compound; symmetry; case; method; remark; result
gas-phase ion-pair formation e⁻ + ZrEtCl3 → ZrCl3⁻ + C2H5⁺ + e⁻; -; -; B2GP-PLYP-D3(BJ)//ωB97X-D3(BJ); "not checked against measurements; a ground state's spin is unsure; spin-contaminated"; thermochemical reaction threshold ΔE(0 K) 9.64 eV
cubic Rh; Fm3̄m; unsupported (111) film with a thickness of 1.1 nm, made, 5 atomic planes, ordered array of 8 H adatoms per nm² on the upper surface; r²SCAN; "magnetic here, unlike the bulk, perhaps spuriously; functionals differ widely on its moments"; density of states at the Fermi energy per conductor atom 1.30 states/(eV atom)
orthorhombic intermetallic TaPd₂; Immm; -; r2SCAN + spin-orbit coupling; not checked against measurements; "a-axis Drude plasma energy squared 40.0 eV²; squared Drude plasma frequency (ħω_p)² along b 35.6 eV²; squared Drude plasma frequency (ħω_p)² along c 13.3 eV²"
the gas-phase reaction Si(CH3)3(N(CH3)2) → Si(CH2)(CH3)(N(CH3)2) + CH4; -; -; ωB97M-V//PBE0-D3(BJ); this method missed its lab check on main-group barriers; ΔH‡(298 K), single step 345.4 kJ mol⁻¹
amorphous Al2O3 with 7.2 OH per nm²; -; "surface O atom (bonded to H and Al, and to Hf of the adsorbate; 0.1 Å below the adsorbate-free surface's top heavy atom) beside the adsorbed product of the step O-H* + HfCl4 → O-HfCl3* + HCl, coverage 0.90 per nm²"; r2SCAN ΔSCF on r2SCAN+rVV10 geometries; "its lab check passed, but had no case like this; one small patch, and a learned potential made the glass; the surface is metastable, as it has a lower form; the product may have lower forms"; "O 1s core-electron binding energy (CEBE) from the adsorbate-free substrate's vacuum level on a scale anchored to one measured line 538.06 eV; XPS chemical shift of O 1s from the substrate component 2.03 eV; O 1s CLS in the initial-state approximation, relative to the substrate peak 1.39 eV; O 1s core-level shift from the substrate line (final-state part only) 0.64 eV"
O_i in a-In-Ga-Zn-O (In:Ga:Zn = 3:1:1); -; site hosting a peroxide (O₂²⁻) unit at defect charge 0, one O lying 2.19 and 2.25 Å from two In, the other 2.05 Å from Zn and 2.23 Å from In, electron chemical potential at the CBM, ½O₂ reference state; r²SCAN; "a learned potential made the glass; not checked against measurements, and a related check on crystals missed; one site in one model"; defect formation energy, q = 0 0.72 eV
cubic intermetallic RuAl; Pm3̄m; vacancy-mediated Co diffusion, replacing aluminum, paired with a vacancy on the Al sublattice, rich limits from elemental solids or vacancy formation energy falling to zero, secondary compounds ignored; PBEsol on r2SCAN geometries; "the same calculation in r2SCAN missed its lab check; an upper bound; the vacancy wasn't relaxed in its final electronic state; diffusion in real samples may be far faster"; "activation energy for diffusion including vacancy formation in the ruthenium-rich limit 5.70 eV; activation energy for diffusion including vacancy formation in the aluminum-rich limit 6.95 eV"
amorphous phase of InGaZnO₄ (270 K/ps quench); -; "O atom (bonded to 1 In, 1 Ga and 1 Zn; 3.05 Å from the defect) at an O vacancy (charge 0; the missing O was bonded to 2 In and 2 Zn; nearest metals Zn at 1.5 Å, Zn at 1.9 Å, In at 1.9 Å, In at 2.4 Å and Ga at 3.5 Å)"; r²SCAN; "such values missed their lab check; a learned potential made the glass"; "¹⁷O quadrupolar coupling constant C_Q 4.87 MHz; quadrupolar asymmetry parameter η_Q 0.74"
layer of Me-amd* on Ru(101̄1); -; 1.59 nm² cell, Me-amd: N,N'-dimethylacetamidinate; RPBE//rev-vdW-DF2; "not checked against measurements; at best metastable in rev-vdW-DF2; a forced packing, past saturation"; average formation energy ΔE_form per adsorbed species at 5.0 adsorbates/nm², with gaseous CH₄, NH₃ and H₂ as references 7.51 eV
amorphous In-Ga-Zn-O (In:Ga:Zn = 1:1:2); -; "Zn atom (neighbours O at 1.88, 1.88 and 2.09 Å; H at 1.72 Å; nearest metal In at 2.90 Å; 1.72 Å from the defect) at an O vacancy holding two H (charge +2; as one H on metal and a hydroxyl; the missing O was bonded to 3 In and 1 Zn; nearest metals Zn at 1.9 Å, In at 2.0 Å, In at 2.3 Å, In at 2.9 Å and Zn at 3.7 Å)"; r²SCAN; "not checked against measurements; a learned potential made the glass; without the cell's charged background, about 0.2 eV higher per unit of positive charge; with the core hole its sign may differ"; "initial-state Zn 1s core-level binding energy shift relative to the Zn average in the defect-free film 1.05 eV; initial-state ΔBE(Zn 1s) vs. the same atom without the defect 0.98 eV"
gaseous AsH2(SMe)⁻; -; doublet, anion of: (methanethiolato)arsine; ωB97X-D3(BJ); -; "r(As-H) (center to ligand) 1.520 angstrom; interatomic distance d(As-S) 2.832 angstrom; angle H-As-H 93 degrees; smallest H–As–S bond angle 85 degrees; largest ∠H–As–S 90 degrees"
pseudomorphic Au film on Ru(0001); -; -; r2SCAN+rVV10; this method missed its lab check on wetting; "per-atom energy of deposited monolayer 1 relative to the unstrained bulk metal (negative if the film wets the substrate) -0.41 eV; formation energy per atom of monolayer 2 relative to the unstrained bulk metal 0.02 eV; formation energy per atom of monolayer 3 relative to the unstrained bulk metal 0.13 eV; change in surface free energy from the first ML at 0 K, with the metal chemical potential set to the bulk metal -1.05 J/m²; monolayer binding energy per adatom, relative to atoms in vacuum, for the first ML (> 0 if bound) 4.23 eV; energy per atom for the first ML to go subsurface, under the outermost substrate layer 1.41 eV"
bixbyite In₂O₃; Ia3̄; Cr_In, at the In site with 6 O neighbors (average distance 2.19 Å), spin moment 1 μB in the +2 charge state and 2 μB in the +1 charge state; HSE06 + one-dimensional multiphonon theory; "the host also self-traps holes; the repulsion is overstated; such values missed their lab check badly, and real capture can be far faster"; "hole-capture cross section of the +1 charge state at 300 K, direct multiphonon process 4.7e-22 cm²; hole-capture cross section of the +1 charge state at 150 K, direct multiphonon process 5.5e-24 cm²; hole-capture cross section of the +1 charge state at 450 K, direct multiphonon process 3.9e-21 cm²; direct multiphonon hole capture coefficient at 300 K for the defect in charge state +1 2.5e-15 cm³/s; E_a(σ_p) near 300 K, q = +1 before capture 0.15 eV"
the reaction (CH3)2NNH2* → N(CH3)2* + NH2* on W(110); -; -; r2SCAN+rVV10//rev-vdW-DF2; not checked against measurements; energy change of the surface reaction, each species adsorbed on its own -2.50 eV
amorphous Ta₂O₅ surface bearing 4.7 OH groups per nm²; -; reaction O-H* + MoOCl4 → O-MoOCl3* + HCl, 1.27 nm² supercell, gas pressure 10 Pa; transition-state theory on HSE06-D3(BJ)//r2SCAN+rVV10; "not checked against measurements; one patch of a glass that a learned potential made; other bonds change too; the slab has a lower form"; "Arrhenius desorption energy E_des of the gaseous product, T = 250 °C 0.44 eV; log10 k in s⁻¹ for the product desorption step at 250 °C 10.8"
gas-phase dissociative electron attachment e⁻ + Hdmap → CH2NMe2 + CH3CHOH⁻; -; parent molecule: 1-dimethylamino-2-propanol; CCSD(T)//ωB97X-D3(BJ); not checked against measurements; thermochemical reaction threshold ΔE(0 K) 3.69 eV
OH/H-terminated Si(100)-(2×1) (one of each per dimer, all OH on the same side of the dimer row); -; reaction Si-H* + SiMe3(NMe2) → Si-SiMe3* + HNMe2 (SiMe3(NMe2) = (dimethylamino)trimethylsilane), 1.18 nm² supercell, gas pressure 10 Pa; transition-state theory on ωB97M-V//r2SCAN+rVV10; "r2SCAN+rVV10 missed its lab check on sticking probabilities; with estimated vibrations"; "log10 of the net rate per site in s⁻¹ at 150 °C, ignoring competing reactions -12.6; log10 of the net rate per site in s⁻¹ at 250 °C, ignoring competing reactions -10.6; log10 of the net rate per site in s⁻¹ at 350 °C, ignoring competing reactions -9.3; log10 of the net rate per site in s⁻¹ at 450 °C, ignoring competing reactions -8.3"
Co(0001) with 1.2 I per nm² on its terrace; -; etch step *Co + *I → CoI(g) (the Co is an adatom, and takes I from the terrace), 0.84 nm² cell; RPBE//r2SCAN+rVV10; "not checked against measurements; a higher saddle may lie on the way; the open-shell product is less sure"; overall activation barrier including product desorption (maximum energy increase from any state to a subsequent one) 3.02 eV
reaction SiH₂(OH)-SiH₂SiH₃ + H2O (Si-Si cleavage, aqueous, Si cluster model); -; model with 3 extra explicit waters, reacting directly in pure water without forming an adduct; LC-ωPBE-D3(BJ)/SMD//B3LYP-D4; this method missed its lab check; "Gibbs free energy of the reactant complex relative to the separated reactants at 25 °C 14.1 kJ mol⁻¹; Gibbs free energy of TS1 (Si–O formation, Si–Si cleavage and H transfer) relative to the separated reactants at 25 °C 109.4 kJ mol⁻¹; ΔG(separated reactants → intermediate) at 25 °C, with the bond cleaved and a new substituent on the central atom 83.0 kJ mol⁻¹; G_rel of the 2nd TS (2 H transfers, T = 25 °C, zero at isolated reactants) 86.3 kJ mol⁻¹; ΔG of the product complex vs. separated reactants (25 °C) -74.0 kJ mol⁻¹"
interstitial boron impurity at a Σ5 [001](210) symmetric tilt boundary in NiAl (CsCl structure); -; number of solute atoms per unit GB area = 1.36 nm⁻²; PBEsol + Landauer transport; "the same calculation in r2SCAN missed its lab check on pure metals' clean boundaries; may not be converged"; "excess specific resistance relative to the clean boundary 0 fΩ m²; RA 0.783 fΩ m²; R̄ 44.5 %; area-normalised Landauer conductance, G/A 0.5678 ×10¹⁵ S/m²"
substitutional Cu on Co sites at the Σ11 (113)[11̄0] STGB in fluorite CoSi₂; -; number of solute atoms per unit GB area = 1.07 nm⁻²; r2SCAN + Landauer transport; "this method missed its lab check on pure metals' clean boundaries; the solute hardly binds there; the solute's site lies off the boundary plane; may not be converged"; "excess specific resistance relative to the clean boundary -0.16 fΩ m²; RA 1.82 fΩ m²; R̄ 59.4 %; area-normalised Landauer conductance, G/A 0.3257 ×10¹⁵ S/m²"
oxygen vacancy in a stack of (010)-oriented monoclinic ZrO₂ between two TiN(001) electrodes; -; interface 2, 2.0 Å from the electrode's outermost plane, site bonded to 1 Ti and 2 Zr, 9.2×10¹³ /cm²; PBEsol; "one site in one model; includes a wider rearrangement of the stack; the oxide holds a little charge at the Fermi level; only its sign was checked against measurements"; ΔΦ_e, positive for increasing effective work function 0.08 eV
BH/Ni(111); -; surface cell area 0.85 nm²; r2SCAN+rVV10//rev-vdW-DF2; "not checked against measurements; lies above a mixture of thinner and denser layers in rev-vdW-DF2"; average formation energy per adsorbed species at 16.5 per square nanometre, relative to BH₃ and H₂ in the gas phase -1.41 eV
bare ruthenium(0001) versus amorphous SiO₂, OH coverage 4.1 nm⁻²; -; "initial uptake of (2,4-dimethylpentadienyl)(ethylcyclopentadienyl)ruthenium after the inhibitor acetic acid (100 Pa; a full layer wherever it stays), precursor pressure of 10 Pa"; transition-state theory on r2SCAN+rVV10 (no better than guessing on published processes); "this method missed its lab check on sticking probabilities; first steps on ideal surfaces, not a film's selectivity; one patch of a glass that a learned potential made; the slab has a lower form; this approach missed its lab check on selectivity; uptake on Ru(0001) is rough; uptake on SiO2 is rough"; "log10 of the uptake selectivity for Ru(0001) over SiO₂ (ratio of rates) at 150 °C -22.9; log10 of the uptake selectivity for Ru(0001) over SiO₂ (ratio of rates) at 250 °C -18.4"